We ran r2SCAN+rVV10 on monoclinic GaTe in #12 and found that its net moment is 0.00 μB per atom.
We ran r²SCAN on YNiBC in #129 and found that its net moment is 0.00 μB per atom.
When sodalite-type Sr$_{4}$Al$_{6}$O$_{12}$Se is calculated with HSE, the net moment is 0.00 μB per atom.
We ran r²SCAN on TiV$_{2}$B$_{6}$ in #191 and found that its net moment is 0.00 μB per atom.
We ran optB86b-vdW on 1T-TiSeS and found that its net moment is 0.00 μB per atom.
We ran r2SCAN+rVV10 on Ag$_{6}$Au$_{5}$ in #12 and found that its net moment is 0.00 μB per atom.
When W$_{4}$Mo$_{3}$ in #139 is calculated with r²SCAN, the net moment is 0.00 μB per atom.
When Rb$_{2}$In$_{3}$ in #139 is calculated with r²SCAN, the net moment is 0.00 μB per atom.
We ran r2SCAN+rVV10 on aragonite CaCO$_{3}$ in #62 and found that its net moment is 0.00 μB per atom.
We ran r²SCAN on Mg$_{6}$Ga$_{7}$O$_{16}$ in #220 and found that its net moment is 0.00 μB per atom.
We ran r²SCAN on Sb3AsS6 in Pmc21 and found that its net moment is 0.00 μB per atom.
We ran r2SCAN+rVV10 on Pd4Ag7Au in P-1 and found that its net moment is 0.00 μB per atom.
When Th$_{2}$Si$_{3}$ in #191 is calculated with r²SCAN, the net moment is 0.00 μB per atom.
We ran HSE on Zn26BeO27 in F-43m and found that its net moment is 0.00 μB per atom.
We ran r²SCAN on Mg2CdTeO6 in R3 and found that its net moment is 0.00 μB per atom.
When Ga$_{3}$BN$_{4}$ in #8 is calculated with r2SCAN+rVV10, the net moment is 0.00 μB per atom.
We ran optB86b-vdW on Nb$_{3}$S$_{2}$ in #139 and found that its net moment is 0.00 μB per atom.
When ordered Ba$_{0.25}$Sr$_{0.75}$ in #221 is calculated with GGA-PBEsol, the net moment is 0.00 μB per atom.
When La$_{3}$SnN$_{2}$ in #59 is calculated with r²SCAN, the net moment is 0.00 μB per atom.
When LaMoBO$_{6}$ in #14 is calculated with r²SCAN, the net moment is 0.00 μB per atom.
When Fe$_{6}$Ga$_{2}$Al in #12 is calculated with r²SCAN, the net moment is 1.69 μB per atom.
When RuCuGa$_{2}$ in #139 is calculated with r²SCAN, the net moment is 0.00 μB per atom.
When MgPd$_{2}$In$_{3}$ in #227 is calculated with r²SCAN, the net moment is 0.00 μB per atom.
We ran r²SCAN on YCd$_{2}$Sn in #123 and found that its net moment is 0.00 μB per atom.